Simulation summary

At the r2SCAN level, Mn_Co at the Si-terminated CoSi2(111)/Ta-terminated WC-type TaN(0001) coincidence interface (Γ = 1/0.86 atoms/nm², 7:12 interface supercell, twisted by 10.9°, TaN lattice strained -2.2% and -2.2%) (remark: not checked against measurements; an idealized interface, with no sites tried inside the TaN; the conductor would break within itself first) shows an E_seg at the TaN fracture surface vs. a bulk CoSi2 substitutional site (negative = bound) of 0.08 eV.